Computed values

| Formula | Symmetry | Case | Functional | Result |
|---|---|---|---|---|
| TaW4Mo4 | I4/mmm | - | GGA-PBEsol | elastic constant C33 516.5 GPa; elastic constant C44 126.0 GPa; polycrystalline Poisson's ratio ν (Hill average) 0.293; aggregate compressional wave velocity VP 5.610 km/s; polycrystalline transverse sound velocity 3.034 km/s; Debye characteristic temperature from elastic data 402.6 K |
| Rh2Cu3 | R-3m | - | GGA-PBEsol | elastic constant C33 347.6 GPa; elastic constant C44 76.35 GPa; polycrystalline Poisson's ratio ν (Hill average) 0.306; aggregate compressional wave velocity VP 5.620 km/s; polycrystalline transverse sound velocity 2.972 km/s; Debye characteristic temperature from elastic data 427.3 K |
| Nb3WAl2B2 | P3m1 | - | GGA-PBEsol | elastic constant C33 277.9 GPa; elastic constant C44 144.7 GPa; polycrystalline Poisson's ratio ν (Hill average) 0.231; aggregate compressional wave velocity VP 6.508 km/s; polycrystalline transverse sound velocity 3.847 km/s; Debye characteristic temperature from elastic data 519.0 K |
| CoGaAl | P42/mmc | - | GGA-PBEsol | elastic constant C33 335.7 GPa; elastic constant C44 65.57 GPa; polycrystalline Poisson's ratio ν (Hill average) 0.262; aggregate compressional wave velocity VP 6.378 km/s; polycrystalline transverse sound velocity 3.623 km/s; Debye characteristic temperature from elastic data 490.1 K |
| ordered CdS0.25Se0.5Te0.25 | I-42m | - | GGA-PBEsol | elastic constant C33 63.88 GPa; elastic constant C44 23.14 GPa; polycrystalline Poisson's ratio ν (Hill average) 0.362; aggregate compressional wave velocity VP 3.613 km/s; polycrystalline transverse sound velocity 1.679 km/s; Debye characteristic temperature from elastic data 184.4 K |
| Cu8Sn | I4/mmm | - | GGA-PBEsol | elastic constant C33 186.4 GPa; elastic constant C44 71.88 GPa; polycrystalline Poisson's ratio ν (Hill average) 0.361; aggregate compressional wave velocity VP 4.765 km/s; polycrystalline transverse sound velocity 2.225 km/s; Debye characteristic temperature from elastic data 322.0 K |
| SrBi2O4 | R-3m | - | rev-vdW-DF2 | elastic constant C33 50.62 GPa; elastic constant C44 4.68 GPa; polycrystalline Poisson's ratio ν (Hill average) 0.407 |
| ordered GaP0.2Sb0.8 | I-4 | at 3 GPa | GGA-PBEsol | elastic constant C33 104.5 GPa; elastic constant C44 46.31 GPa; polycrystalline Poisson's ratio ν (Hill average) 0.282; aggregate compressional wave velocity VP 4.578 km/s; polycrystalline transverse sound velocity 2.521 km/s; Debye characteristic temperature from elastic data 284.7 K |
| Sc4ZrCd5 | P4/mmm | - | r²SCAN | elastic constant C33 96.66 GPa; elastic constant C44 66.05 GPa; polycrystalline Poisson's ratio ν (Hill average) 0.295; aggregate compressional wave velocity VP 4.471 km/s; polycrystalline transverse sound velocity 2.411 km/s; Debye characteristic temperature from elastic data 287.0 K |
| NaInGeS4 | I-4 | - | GGA-PBEsol | elastic constant C33 23.90 GPa; polycrystalline Poisson's ratio ν (Hill average) 0.346; aggregate compressional wave velocity VP 3.207 km/s; polycrystalline transverse sound velocity 1.557 km/s; Debye characteristic temperature from elastic data 175.4 K |
| CaZrSO6 | P312 | - | r²SCAN | elastic constant C33 129.3 GPa; elastic constant C44 42.65 GPa; polycrystalline Poisson's ratio ν (Hill average) 0.300; aggregate compressional wave velocity VP 6.981 km/s; polycrystalline transverse sound velocity 3.730 km/s; Debye characteristic temperature from elastic data 540.4 K |
| BaPbCoGe2 | I4mm | - | HSE | elastic constant C33 120.8 GPa; elastic constant C44 27.06 GPa; polycrystalline Poisson's ratio ν (Hill average) 0.294; aggregate compressional wave velocity VP 3.769 km/s; polycrystalline transverse sound velocity 2.036 km/s; Debye characteristic temperature from elastic data 240.8 K |
| GeBi2Sb2Te7 | P-3m1 | - | rVV10 | elastic constant C33 47.31 GPa; elastic constant C44 29.07 GPa; polycrystalline Poisson's ratio ν (Hill average) 0.244 |
| CsHgAlCl6 | P312 | - | HSE | elastic constant C33 18.99 GPa; elastic constant C44 5.69 GPa; polycrystalline Poisson's ratio ν (Hill average) 0.359; aggregate compressional wave velocity VP 2.738 km/s; polycrystalline transverse sound velocity 1.285 km/s; Debye characteristic temperature from elastic data 134.8 K |
| CdGd3O | R-3m | - | r²SCAN | elastic constant C33 135.5 GPa; elastic constant C44 50.03 GPa; maximum zone-centre phonon frequency ω_max of the modelled cell 365.1 cm⁻¹; largest atomic spin magnetic moment 7.112 μ_B; polycrystalline Poisson's ratio ν (Hill average) 0.251; aggregate compressional wave velocity VP 3.990 km/s |
| Sc2OsNi | P4/mmm | - | GGA-PBEsol | elastic constant C33 234.2 GPa; elastic constant C44 60.53 GPa; polycrystalline Poisson's ratio ν (Hill average) 0.293; aggregate compressional wave velocity VP 5.135 km/s; polycrystalline transverse sound velocity 2.779 km/s; Debye characteristic temperature from elastic data 369.0 K |